First-principles data

Within DFT (r2SCAN), the (010) facet of ordered Cd₀.₅Zn₀.₅O (Pna2₁) (thickness t = 10.3 Å) is found to have an ionization energy of 5.97 eV. The (100) facet of MgTe (P4₂/mnm) (thickness t = 11.6 Å) was studied in WC, where its ionization energy equals 6.13 eV. A two-dimensional (2D) nanosheet of Sn₂CdPbS₄ (Pm) (1-layer slab) was studied in DFT (LDA) (remark: doubtful), where its ionization energy equals 3.90 eV. Within r2SCAN+SOC, the (100) facet of MgBaAsF (P4/nmm) (thickness t = 13.1 Å) is found to have an ionization energy of 3.88 eV. Within r2SCAN+D3(BJ), the (112̄0) facet of LaRbSe₂ (R3̄m) (thickness t = 4.4 Å) is found to have an ionization energy of 4.96 eV. The (112̄0) facet of ordered In₀.₆Ga₀.₄P₀.₈Sb₀.₂ (R3m) (thickness t = 4.1 Å) was studied in PBEsol+D3, where its ionization energy equals 5.35 eV. A two-dimensional (2D) nanosheet of VZrHfS₆ was studied in hybrid DFT (HSE06), where its ionization energy equals 6.56 eV. A two-dimensional (2D) nanosheet of BiSb₅Se₆Te₃ (Cm) (1-layer slab) was studied in rVV10, where its ionization energy equals 5.71 eV.